Calculated properties

Q³ α-cristobalite SiO2(101) surface (4.9 SiOH nm⁻²), band of the rock of CH3 bonded to Si (mixed with the antisymmetric Si-C stretch of CH3 bonded to Si; the 2nd highest in wavenumber of 3 such; 2 modes per cell) at the reacting site before the step O-SiMe3* + SiH2(NEt2)2 → O-SiH2(NEt2)* + SiMe3(NEt2) (earlier: SiMe3(NMe2) binds at O-H and loses NMe2 as HNMe2), 1.6 nm² supercell by r²SCAN+rVV10 (remark: such values missed their lab check in r2SCAN+rVV10) -> intensity-weighted average harmonic wavenumber 762 cm⁻¹, harmonic frequency with H replaced by D 621 cm⁻¹
bare (10-10) surface of GaN, band of the antisymmetric deformation of CH3 bonded to Si (6 modes per cell) at the reacting site after the step SiMe3(NMe2) → SiMe3* + NMe2*, 1.0 nm² supercell by GGA-PBEsol (remark: the product may have lower forms) -> intensity-weighted average harmonic wavenumber 1390 cm⁻¹
amorphous Si3N4 surface terminated with 4.3 NH2 and 4.3 NH groups per nm², band of the antisymmetric N-H stretch of NH2 bonded to Si (the lower in wavenumber of 2 such; one mode per cell) at the reacting site before the step N-H* + SiMe3(NMe2) → N-SiMe3* + HNMe2, 1.2 nm² supercell by rev-vdW-DF2 (remark: such values missed their lab check in r2SCAN+rVV10; one small patch, and a learned potential made the glass) -> ω_harm 3451 cm⁻¹
monoclinic hafnium oxide (space group P2_1/c), Si–Cu complex (Si(Hf)–Cu(i)), charge 0, C1 symmetry, local vibrational mode: the highest of 2 by PBEsol at r²SCAN's lattice (remark: its lab check passed, but had no case like this) -> harmonic vibrational wavenumber 908 cm⁻¹